First-principles data

CoNiCuGa (F$\bar{4}$3m) / r²SCAN / average spin moment per Co atom including induced moments: 1.38 μ_B